Calculated properties

Measurements on Ag2S (α, orthorhombic, P21/c) find a formation enthalpy of -32.6 kJ/mol (298 K). When Ag<sub>2</sub>S (No. 134) is calculated with r2SCAN+D4, the heat of formation is -0.1 eV/atom.
We ran PBE on ZnKSb (No. 129) and found that its heat of formation is -0.4 eV/atom.
When FeHg<sub>4</sub>Se<sub>5</sub> (No. 8) is calculated with r2SCAN, the heat of formation is -0.2 eV/atom.
When ZnHg<sub>2</sub>Ir<sub>3</sub> (No. 123) is calculated with r2SCAN, the heat of formation is 0.4 eV/atom.
When calcite-type AlBO<sub>3</sub> (No. 167) is calculated with r2SCAN+D4, the heat of formation is -3.0 eV/atom.
When OsVB<sub>8</sub> (No. 18) is calculated with PBE, the heat of formation is -0.2 eV/atom.
When K<sub>3</sub>NCl<sub>6</sub> (No. 143) is calculated with r2SCAN, the heat of formation is -1.3 eV/atom.
We ran r2SCAN+U+rVV10 on Rb3Mo2Br9 (R3m) and found that its heat of formation is -1.4 eV/atom.
When Cr2O3 (R-3c) is measured, the formation enthalpy is -1128.4 kJ/mol (hexagonal, 298 K). We ran r2SCAN on Cr2O3 (R-3c) and found that its heat of formation is -2.4 eV/atom.
When V<sub>4</sub>NiS<sub>8</sub> (No. 2) is calculated with r2SCAN, the heat of formation is -1.0 eV/atom.
When ScCuSrTe<sub>3</sub> (No. 63) is calculated with HSEsol, the heat of formation is -1.3 eV/atom.
When EuSeO<sub>3</sub> (No. 40) is calculated with r2SCAN, the heat of formation is -2.0 eV/atom.